Simulation summary

Q: What does r2SCAN give for a Sb atom occupying a Ti lattice site in titanium carbide (TiC) (space group No. 225)?
A: The Bader charge on Sb is 2.02 e, the magnetic moment on the Sb atom is 0 Bohr magnetons and the shortest antimony-carbon distance is 2.21 Å.

Task: estimate the transition-state theory on r2SCAN+rVV10 result for an isolated Cu adatom at the B-type step (triangular microfacet) on Mg(0001) (remark: this method missed its lab check on barriers; the adatom is metastable, as it's lower once it enters or rearranges the surface; only a scale, as the barrier is under 3 kT).
Answer: terrace site-to-site jump frequency per path at 25 °C 7.1e+11 s⁻¹, terrace site-to-site jump frequency per path at 100 °C 8.8e+11 s⁻¹, terrace site-to-site jump frequency per path at 250 °C 1.1e+12 s⁻¹ and terrace site-to-site jump frequency per path at 400 °C 1.3e+12 s⁻¹

Task: estimate the r2SCAN result for an In atom (bonded to 6 O; 3.15 Å from the defect) at interstitial H (charge +1; as a hydroxyl; nearest metals In at 2.4 Å, In at 2.4 Å, In at 2.8 Å, In at 2.9 Å and In at 2.9 Å) in amorphous In-Ga mixed oxide with a molar In-to-Ga ratio of 3:1 (remark: not checked against measurements; a learned potential made the glass; without the cell's charged background, about 0.2 eV higher per unit of positive charge; with the core hole its sign may differ).
Answer: initial-state In 1s core-level shift (CLS) from the mean In binding energy in the defect-free film 0.42 eV and initial-state In 1s core-level binding energy shift relative to the same atom in the defect-free structure 0.33 eV

Q: What does ωB97M-V/SMD//B3LYP-D4 give for Ge-Ge bond cleavage in Ge(GeH3)(OH)2-GeH3 (a cluster model of germanium) by OH⁻ in aqueous solution (plus 2 explicit H2O, etchant conc. 1 M, proceeding associatively) (remark: this method missed its lab check; ωB97M-V's barriers for Ge and SiGe are far above those from measured etch rates)?
A: The gas-phase electronic energy component of the Gibbs free energy of activation at 25 °C is 41.0 kJ mol⁻¹, the implicit solvation contribution to the free energy barrier at 25 °C is 28.0 kJ mol⁻¹, the zero-point energy contribution to the Gibbs free energy of activation at 25 °C is -11.8 kJ mol⁻¹, the ΔH_therm contribution to ΔG‡(25 °C) is -4.0 kJ mol⁻¹ and the ΔG‡ − ΔH‡ at 25 °C (entropic term, −TΔS‡) is 8.8 kJ mol⁻¹.

Task: estimate the HSE06 ΔSCF on r2SCAN+rVV10 geometries result for a surface Ti atom (bonded to 2 F and 4 O, and to O of the adsorbate; 1.5 Å below the adsorbate-free surface's top heavy atom) beside intact adsorbed MeOH on fluorinated (101) surface of anatase TiO2 carrying 5.2 terminal (singly bonded) and 5.2 bridging F per nm² (adsorbate coverage of 0.86 per nm²) (remark: its lab check passed, but had no case like this; less sure for a transition metal in a compound).
Answer: binding energy offset of the titanium 2p3/2 photoemission peak from the substrate's own peak 0.71 eV

Q: What does DD-PBE0 on HSE06 geometries give for the complex formed by a B atom occupying a Si lattice site and a B atom occupying a Si lattice site in 3C-silicon carbide (3C polytype, charge -1, spin 1/2, about Cs symmetry, nucleus: Si with 4 C at 1.87 to 1.90 Å, 1.87 Å from the atom with the most spin, mean of 2 alike)?
A: The spin density integrated over the atom's Voronoi cell is 0.012 electrons.

Task: estimate the r2SCAN+rVV10//rev-vdW-DF2 result for SiH2I2(ad) → SiH2I(ad) + I(ad) on Co/Si-terminated CoSi(100) precovered with CH2CHCH2 at 3.4 × 10¹⁴ cm⁻² (in-plane cell area 1.17 nm²) (remark: the same calculation in rev-vdW-DF2 missed its lab check on clean surfaces' barriers; the barrier may be too high, as the path starts above the reactants' lowest state; the layer rearranges into a higher form than its reference, and a lower one may exist; the slab's lower magnetic state isn't used).
Answer: E_a,app (from the gas-phase reactant) -1.11 eV and change in transition-state energy from the clean surface, with both energies relative to the gas 1.48 eV

Q: What does r2SCAN+rVV10 give for the ligand transfer F* + HBr → Br* + HF, which hands Br to a top La atom (originally bonded to 9 F) on LaF3(0001) surface (surface area of 1.33 nm² per cell)?
A: The r(Br–La) for the newly formed bond, product is 3.07 Å.